First-principles data

## MoReS4 (#51), sheet, 2 ML
r²SCAN results
density of states within about 0.2 eV of the Fermi energy: 0.455 states/eV per atom

## CGe2Si3 (#44)
r²SCAN results
density of states within about 0.2 eV of the Fermi energy: 0.068 states/eV per atom